First-principles data

formula & space group & theory & result \\
\hline
MoNb2O14S2(001) surface & P-1, #2 & r2SCAN+rVV10 & semilocal ionization energy 9.73 eV; electron affinity (semilocal DFT) 7.38 eV \\
Hf4Te9 & P-3m1, #164 & r2SCAN+rVV10 & volume per atom 31.1 Å^3/atom \\